Simulation summary

DFT-r2SCAN run on amorphous multicomponent oxide with In, Ga and Zn cations in a mole ratio of 10:1:1, O atom (of a hydroxyl; neighbours Ga at 2.00 Å (which has 6 O), In at 2.17 Å (4 O); H at 0.970 Å; 0.97 Å from the defect) at interstitial H (charge -1; as a hydroxyl; nearest metals In at 2.6 Å, Ga at 2.6 Å, Ga at 2.8 Å, In at 2.8 Å and In at 3.1 Å) (remark: not checked against measurements; a learned potential made the glass; it may ionize in a larger cell; metals trap two of the electrons, and in HSE06 such forms are almost never as stable as charge +1; includes a lasting rearrangement of the glass; without the cell's charged background, about 0.2 eV higher per unit of positive charge; with the core hole its sign may differ) finished: initial-state O 1s binding-energy shift (relative to its element's mean in the defect-free film) = 0.97 eV, initial-state O 1s binding-energy shift (relative to the same atom without the defect) = 1.25 eV